r²SCAN run on V3ScO6 (R3, #146) finished: magnetization M = 0.60 μB/atom